{"formula": "amorphous InGaZnO4 with a low mass density of 5.53 g cm⁻³", "case": "O atom (bonded to 1 In and 2 Ga; 3.07 Å from the defect) (the lower in coupling of 2 such) at an O vacancy (charge 0; the missing O was bonded to 1 Ga and 2 Zn; nearest metals Ga at 1.4 Å, Zn at 1.8 Å, Ga at 2.9 Å, Zn at 3.1 Å and Ga at 3.8 Å)", "xc": "HSE06 on r²SCAN geometries", "remark": "such values missed their lab check; a learned potential made the glass", "¹⁷O quadrupole coupling C_Q (eQV_zz/h) [MHz]": 5.21}
{"formula": "amorphous In-Ga oxide (In:Ga = 3:1)", "case": "O atom (bonded to 3 In at 2.05 to 2.13 Å), defect-free, quenched sample 4", "xc": "r2SCAN", "remark": "such values missed their lab check; a learned potential made the glass", "¹⁷O quadrupole coupling C_Q (eQV_zz/h) [MHz]": 5.66, "EFG asymmetry parameter η": 0.28}